Calculations on a neutral Zn vacancy (next to 3 S and 1 Se) in Zn4S2SeTe (P3m1) (32-atom cell) with r2SCAN meta-GGA yield a calculated occupied-unoccupied gap of 0.000 eV.

With r2SCAN meta-GGA, we obtain for In5GaSb6 (Pmm2, orthorhombic) a calculated occupied-unoccupied gap of 0.000 eV.

With rev-vdW-DF2, we obtain for a neutral vacancy on the In sublattice (V_In) in beta-InSe (32 atoms per supercell) (remark: doubtful: the moment doesn't fit the electron count, so bands are partly filled on this k-mesh) a calculated occupied-unoccupied gap of 0.000 eV.

Calculations on a Pd dopant on a Hf site (Pd_Hf) in cubic Hf3N4 (1-in-12 replacement) with GGA-PBEsol yield a calculated occupied-unoccupied gap of 0.000 eV.

With HSE06+D3(BJ), we obtain for SnPt2S2Se4 (P3m1) a calculated occupied-unoccupied gap of 0.191 eV.

With HSE06 hybrid DFT, we obtain for an In dopant on a Ge site (In_Ge) (site 3 of 3) in Ge5Si3 (P-4m2, tetragonal) (1-in-20 replacement) a calculated occupied-unoccupied gap of 0.000 eV.

Calculations on a Se dopant on a S site (Se_S) (next to 6 Pb) in Pb3Sn2S5 (C2/m, monoclinic) (1-in-15 replacement) with TM (remark: doubtful: the k-points may have missed a band edge, or a crossing of bands) yield a calculated occupied-unoccupied gap of 0.000 eV.

Calculations on a neutral Cu self-interstitial (Cu_i) in Sr5Cu2O8 (I4/mmm, tetragonal) (45 atoms per supercell) with r2SCAN+D3(BJ)-ATM yield a calculated occupied-unoccupied gap of 0.000 eV.